DD-PBE0 on HSE06 geometries gives Mg on Al's site next to Mg on Al's site in wurtzite AlN (P63mc) (charge -1, spin 1/2, about Cs symmetry, nucleus: Al with 4 N at 1.85 to 1.90 Å, 2.95 Å from the atom with the most spin) (remark: the isotropic part lacks core polarization) a ²⁷Al isotropic hyperfine coupling constant of 3.36 MHz and a ²⁷Al anisotropic hyperfine constant b (A∥ = a + 2b) of 0.38 MHz.
HSE06 gives the Ge_Al–N_O complex in α-Al2O3 (R-3c, No. 167) (charge -1, spin 1/2, about C1 symmetry, nucleus: Al with 6 O at 1.82 to 1.99 Å, 3.59 Å from the atom with the most spin) (remark: this charge is never the stable one; the isotropic part lacks core polarization) a ²⁷Al isotropic hyperfine coupling constant of 8.67 MHz and a ²⁷Al anisotropic hyperfine constant b (A∥ = a + 2b) of 0.67 MHz.